DFT results

Calculations on a sheet of SnReS4 with PBEsol (remark: doubtful) yield a density of states within about 0.2 eV of the Fermi level of 0.174 states/eV per atom.

Calculations on CaSn (Cmcm) with WC yield a density of states within about 0.2 eV of the Fermi level of 0.480 states/eV per atom.

With WC, we obtain for ZrTiSi2 (Pmm2) (at 5 GPa) a density of states within about 0.2 eV of the Fermi level of 0.513 states/eV per atom and a mean Fermi velocity of 4.667 10⁵ m/s.

Calculations on WTiCAl (R3m) with PW91 yield a density of states within about 0.2 eV of the Fermi level of 0.613 states/eV per atom and a mean Fermi velocity of 3.233 10⁵ m/s.